Simulation summary

CaScCu2Ga2 (P-3m1), neutral Ca vacancy, 36-atom cell, from the pure elements by DFT-HSE06 (remark: doubtful: it includes the strain energy of another functional's geometry) → formation enthalpy 3.43 eV